Crystal  Symmetry  Case  Theory  Remark  Result
CH3CH(CH3)C(CH3)CH3* dissociation to CH3C(CH3)C(CH3)CH3* + H* on the RuAl(110) surface exposing both Al and Ru  -  -  r2SCAN+rVV10//rev-vdW-DF2  not checked against measurements; the slab's lower magnetic state isn't used  reaction energy (each species adsorbed separately) -0.65 eV
In-Ga-O in the amorphous phase (In:Ga at. ratio 3:1)  -  O atom (bonded to 4 In at 2.14 to 2.25 Å), undefected host, quenched structure no. 6  HSE06 on r2SCAN geometries  such values missed their lab check; a learned potential made the glass  quadrupole coupling C_Q of ¹⁷O -2.07 MHz
SrF2(111) surface  Fm-3m, No. 225  fluorite-type structure, 16.7 Å slab relaxed in a 1×1 cell, cut between atomic planes 1.67 Å apart, F-terminated on both sides, outermost F atom  r2SCAN  -  outward displacement from the bulk site -0.05 Å; lateral displacement from the bulk site 0.00 Å; Bader charge -0.87 e; shortest F-Sr distance 2.496 Å
IrH(PF3)4(ads) → Ir(PF3)4(ads) + H(ads) on Ir(111) at a N precoverage of 3.7 nm⁻²  -  simulation cell of 1.61 nm² in the surface plane  RPBE//rev-vdW-DF2  the barrier may be too low, as DFT didn't follow the whole path; any barrier to entering the layer is left out  energy of the transition state relative to the gas-phase reactant 1.75 eV
In2O3:Ta (Ia-3, [Ta] = 4.8×10²⁰ cm⁻³, 1.56% of In sites)  -  periodic neutral impurity centers of point group 2, first coordination shell of 6 O, pristine r2SCAN lattice vectors, non-SOC calculation  LAK on r2SCAN geometries  not checked against measurements; another form is close in energy, and other methods may prefer it  Fermi level above the conduction band edge 1.152 eV
Se-doped InN (P63mc, 2.78% of N sites substituted, 8.9×10²⁰ cm⁻³)  -  non-SOC calculation, ordered array of neutral impurities, host at its undoped r2SCAN lattice constants  LAK on r2SCAN geometries  not checked against measurements  band velocity relative to the undoped band's (corrected for the array's band folding, at the Fermi surface) 1; spectral weight kept by the unfolded band (at the Fermi surface) 97 %; share of the band on Se (at the Fermi surface) 1.0 %; share of the band on the replaced atom before doping (at the Fermi surface) 1.6 %
Ge  -  substitutional aluminum paired with substitutional bismuth, at the measured lattice, charge 0, atom: Bi with 1 Al at 2.68 Å and 3 Ge at 2.68 Å, part of the defect  PBEsol ΔSCF on r2SCAN geometries  such values missed their lab check, which had only other elements; one k-point can split like atoms by about 0.3 eV; the frozen core may make Bi's shifts too large  core-level Bi 4f binding-energy shift (relative to Bi on Ge's site at charge +1) -0.40 eV
reaction TaH(NH2)Cp2* → Ta(NH2)Cp2* + H* on N-terminated ε-TaN(10-11)  -  -  RPBE//rev-vdW-DF2  this method puts whole depositions too far uphill; an adsorbate's ring lies on the surface, and has nearly left its metal  reaction energy (each species adsorbed separately) -0.98 eV
rhombohedral YOF  -  carbon substitutional on yttrium, dopant-favourable growth limit, (Δμ_C, Δμ_Y) = (0, -6.25) eV with respect to the elements  r2SCAN with HSE06 band edges  an unsure finite-size correction; not checked against measurements  formation energy with Fermi level at valence band top (charge -4) 24.21 eV; formation energy with Fermi level at valence band top (charge -5) 30.48 eV
bare Cu(110)  -  surface Cu atom (bonded to 7 Cu, and to Si of the adsorbate; 0.1 Å above the adsorbate-free surface's top heavy atom; one of 2 alike) beside the adsorbed product of the step SiMe3(NMe2) → SiMe3* + NMe2*, coverage 0.93 per nm²  PBEsol ΔSCF on r2SCAN+rVV10 geometries  its lab check passed, but had no case like this; the product may have lower forms  core-level Cu 2p3/2 binding energy (from the Fermi level, calibrated to one measured line) 932.59 eV; core-level Cu 2p3/2 binding-energy shift (relative to the substrate's own line) -0.22 eV
Ga at the Σ7 symmetric tilt grain boundary with [0001] tilt axis and (21-30) boundary plane in hcp Ru  -  Γ = 1/0.61 atoms/nm²  r2SCAN  not checked against measurements; the host has moments that may be an artifact  free-surface segregation energy from a substitutional site in bulk Ru (negative if bound) (solute left where the cleavage finds it) -1.76 eV
ordered In0.5Al0.5P  P-4m2, No. 115  platinum substitutional on indium, dopant-favourable growth limit, (Δμ_Pt, Δμ_In) = (-1.34, -0.24) eV with respect to the elements  r2SCAN with HSE06 band edges  not checked against measurements  formation energy with Fermi level at valence band top (charge +2) 2.19 eV; formation energy with Fermi level at valence band top (charge +1) 2.22 eV; formation energy with Fermi level at valence band top (charge 0) 2.78 eV; formation energy with Fermi level at valence band top (charge -1) 3.90 eV; formation energy with Fermi level at valence band top (charge -2) 5.62 eV; formation energy with Fermi level in mid gap 2.77 eV
one Xe atom on free-standing graphene with a 16-atom hole (four rings, fused as in pyrene) whose 10 rim atoms are replaced by O  -  -  HSE06-D3(BJ) on r2SCAN+rVV10 geometries  r2SCAN+rVV10 missed its lab check on the few such cases measured  adsorption energy (in its physisorption well, negative if bound) -0.181 eV
cleavage of one Mo–(CH3)3CN bond in adsorbed Mo((CH3)3CN)2(N(CH3)2)2 to give Mo((CH3)3CN)(N(CH3)2)2* + (CH3)3CN* on the Mo(321) slab precovered by 5.4 CO species per nm²  -  simulation cell of 1.67 nm² in the surface plane  r2SCAN+rVV10//rev-vdW-DF2  the same calculation in rev-vdW-DF2 missed its lab check on clean surfaces' barriers; the barrier may be far too high, as the path may not begin at the reactant's lowest pose; the layer rearranges into a higher form than its reference, and a lower one may exist  activation barrier from the adsorbed reactant 0.64 eV; energy of the transition state relative to the gas-phase reactant -3.13 eV
Sb2Te3  -  primary knock-on tellurium atom, tetradymite structure, recoil atom with 6 Sb bonds, 140-atom supercell at 0 K, r2SCAN+rVV10 equilibrium lattice, kicked along [0.66 -1 0.34 -0.02], 48° off the nearest bond, line of flight 0.9 Å from the Te atom 4.2 Å ahead  r2SCAN molecular dynamics  not checked against measurements; from the kinematics of one head-on collision with a free atom  minimum Xe ion energy to give the threshold recoil (for any lasting damage) 15.0 eV; minimum electron energy to give the threshold recoil (for any lasting damage) 563 keV
a 4-atom Bi cluster on monolayer 1T-SnS2  -  lowest flat-lying form  r2SCAN+rVV10  -  shortest Bi-Bi distance within the cluster 2.90 Å; shortest distance to a surface S atom 2.95 Å; net Bader charge on the cluster 0.78 e; net Hirshfeld spin moment on the cluster 0.0 μB; adhesion energy against the free cluster frozen in this shape (positive if bound) 0.84 eV
free-standing 2H-WSe2 monolayer with Ta at the Se site  -  -  r2SCAN+rVV10+SOC  such values missed their lab check  transition level above valence band (+1/0) 0.67 eV; transition level below conduction band (+1/0) 0.74 eV; transition level relative to the vacuum level (+1/0) -4.42 eV; transition level above valence band (0/-1) 1.43 eV; transition level below conduction band (0/-1) -0.02 eV; transition level relative to the vacuum level (0/-1) -3.66 eV
cleavage of hydrogen from surface-bound CH2CHCH2, with CH2CHCH and H both staying adsorbed, on Ni2Al3(10-11) terminated by aluminum  -  -  rev-vdW-DF2  -  C-H distance in the transition state (breaking bond) 1.60 Å; magnitude of the transition state's imaginary frequency (rigid slab) 1031 cm-1; net Bader charge on the adsorbate in the transition state -1.71 e; zero-point correction to the forward barrier -0.17 eV
Sn-N bond-breaking reaction in wet etching of an oxidized tin nitride surface (modeled as the cluster SnF3-NHSn(OH)3) by aqueous HF2⁻  -  3 added explicit waters, c(etchant) = 1 mol/L, via initial addition of the new group to the metal  ωB97M-V/C-PCM//B3LYP-D4  this method missed its lab check; includes the metal's uptake of water; the metal may hold too few waters; forms with a further bridge, which can be much lower, were left out  Gibbs energy of the product complex relative to the separated reactants (25 °C) -275.3 kJ/mol
In-Ga-Zn oxide (amorphous, 3:1:1 metal atomic ratio)  -  In atom (with a share of the trapped electrons; neighbours O at 2.15, 2.18, 2.23, 2.53 and 2.65 Å; nearest metal Zn at 3.13 Å; 1.75 Å from the defect) at an O vacancy (charge 0; the missing O was bonded to 2 In and 2 Zn; nearest metals In at 1.6 Å, In at 1.8 Å, Zn at 2.3 Å, Zn at 2.5 Å and Zn at 3.2 Å)  LAK ΔSCF on r2SCAN geometries  not checked against measurements; a learned potential made the glass; includes a lasting rearrangement of the glass  core-level In 3d binding-energy shift (relative to its element's mean in the defect-free film) -0.06 eV
TiN(100) clean surface  -  reaction WF6 → WF5* + F* (dissociative adsorption), 1.16 nm² slab cell  r2SCAN+rVV10  not checked against measurements; its electronic state is in doubt; the path was followed in a higher electronic state  reaction energy (from the separated reactants to the product) -4.99 eV
step HCl* → Cl* + H* on the Si-terminated NbSi2(10-12) surface with a Cl precoverage of 9.1 nm⁻²  -  simulation cell of 1.53 nm² in the surface plane  harmonic transition-state theory on rev-vdW-DF2  this method missed its lab check on clean surfaces' barriers; the surface itself rearranges; the layer rearranges into a higher form than its reference, and a lower one may exist; the layer rearranges into a lower form than its reference; the layer has a lower arrangement that the search missed; counts from the reactant's rearranged layer; the search may have missed a lower arrangement of the layer; may include a further rebuilding of the surface  log10 of the backward rate constant in s⁻¹ (300 °C, per site at unit coverages) -3.8
Zn2SnO4 (P4122) with Si on 3.12% of the Zn sites (7.7×10²⁰ cm⁻³)  -  periodic array of neutral dopants, site beside 4 O, at the undoped r2SCAN lattice, site symmetry 2, no spin-orbit coupling  TASK on r2SCAN geometries  not checked against measurements; another form is close in energy, and other methods may prefer it  shift on doping of the lowest level into which the valence band edge splits -0.094 eV; spectral weight of the lowest level into which the valence band edge splits 36 %; shift on doping of the second-lowest level into which the valence band edge splits 0.024 eV; spectral weight of the second-lowest level into which the valence band edge splits 54 %
In on Si's site with added H near the interface of Si3N4 on Si(001)  -  3.9 Å into the Si from interface 1  r2SCAN  one site in one model; this method missed its lab check  Si-H bond length (charge state 0) 1.493 Å; harmonic Si-H stretch wavenumber (charge state 0) 2131 cm-1; anharmonic Si-H stretch wavenumber (charge state 0) 2043 cm-1; harmonic Si-D stretch wavenumber (charge state 0) 1533 cm-1; anharmonic Si-D stretch wavenumber (charge state 0) 1488 cm-1
reaction Co(CH2CHCH2)(CO)3(g) + 2 SiH2I2(g) → CoSi2(s) + 3/2 C2H2(g) + 3 CO(g) + 3 H2(g) + 2 I2(g)  -  -  rev-vdW-DF2  this method missed its lab check, putting depositions too far uphill  electronic reaction energy 6.87 eV; reaction free energy with each gas at 1 bar (200 °C) 2.36 eV; reaction free energy with each gas at 1 bar (300 °C) 1.54 eV; reaction free energy with each gas at 1 bar (400 °C) 0.73 eV
clean (010) surface of β-Ga2O3  -  surface Ga atom (bonded to 3 O, and to N of the adsorbate; 0.1 Å below the adsorbate-free surface's top heavy atom) beside intact adsorbed aniline, adsorbate coverage of 0.73 per nm²  r2SCAN on r2SCAN+rVV10 geometries  the surface is metastable, as it has a lower form  Bader charge of Ga (ground state) 1.84 e; Bader charge of Ga (with the core hole, counting its charge) 2.23 e
monoclinic HfO2  P21/c, No. 14  silicon substitutional on hafnium paired with a tungsten substitutional on hafnium, total magnetic moment 1 μB for q = +1 and 2 μB for q = 0, metastable configuration at q = 0  HSE06  -  mass-weighted displacement ΔQ between the charge states (+1/0) 1.79 amu^½ Å; largest displacement of an atom between the charge states (+1/0) 0.16 Å
sinoite (Si2N2O)  -  phosphorus substitutional on silicon, μ_tot(q = 0) = 1 μB, μ_tot(q = -1) = 0 μB  HISS  one charge is never the lowest (negative U); it has rearranged away from the named sites; this method missed its lab check  transition level above valence band (0/-1) 4.48 eV; transition level below conduction band (0/-1) 2.95 eV
bare α-Al2O3(0001)  -  reaction Al* + 3 HCl(g) + DME(g) → Al vacancy holding 3 H + AlCl3(DME)(g) (DME = 1,2-dimethoxyethane) at a top Al atom (originally bonded to 3 O), 1.37 nm² cell  RPBE//r2SCAN+rVV10  not checked against measurements  overall reaction energy per atom removed -2.01 eV
In-Ga-Zn oxide (amorphous, 1:3:2 metal atomic ratio)  -  Ga atom (neighbours O at 1.78, 1.80, 1.88 and 2.01 Å; nearest metal Ga at 2.80 Å; 2.1 Å from the defect) at an O vacancy (charge +1; the missing O was bonded to 3 Ga; nearest metals Ga at 2.1 Å, Ga at 2.5 Å, Ga at 2.6 Å, Zn at 2.7 Å and Ga at 3.5 Å)  LAK on r2SCAN geometries  not checked against measurements; a learned potential made the glass; the isotropic part lacks core polarization; this form is never the stable one in HSE06  isotropic ⁶⁹Ga hyperfine coupling 94.0 MHz; principal ⁶⁹Ga hyperfine value (smallest in size) 89.0 MHz; principal ⁶⁹Ga hyperfine value (middle in size) 90.0 MHz; principal ⁶⁹Ga hyperfine value (largest in size) 103 MHz
V_Ge near the SiO2/Si0.75Ge0.25(110) interface with Si0.75Ge0.25 coherently strained to Si  -  interface 1, 6.8 Å into the Si0.75Ge0.25, site coordinated by 1 Ge and 3 Si, Fermi level at the valence-band maximum of Si0.75Ge0.25, relative to Ge  HSE06  one site in one model; a nearby site is lower; a lower state of another sort isn't counted; not converged with the cell's size; not checked against measurements  formation energy (charge +1) 3.99 eV
regular Hf atom (as a self-trapping site) near the interface of amorphous HfO2 on amorphous InGaZn4O7  -  interface 1, depth 0.6 Å into a-HfO2, 5 oxygen neighbors  HSE06  one site in one model; shallow levels aren't counted  stable charge across the gap of amorphous InGaZn4O7 0.00 e